Calculated properties

| Compound | Space group | Method | Result |
|---|---|---|---|
| AuBa₈Cu₅Zn₂ | Fmm2 | DFT (PBEsol) | mean interatomic distance between copper and its 2 nearest neighbouring atoms 2.566 Å |
| AgBa₂Cu₃O₄ | C2/m | r2SCAN meta-GGA | mean interatomic distance between copper and its 2 nearest neighbouring atoms 1.831 Å; mean interatomic distance between silver and its 2 nearest neighbouring atoms 2.091 Å |
| MgCu3S2Te2 | C2 | DFT (PBEsol) | mean interatomic distance between copper and its 2 nearest neighbouring atoms 2.225 Å; mean interatomic distance between magnesium and its 2 nearest neighbouring atoms 2.411 Å |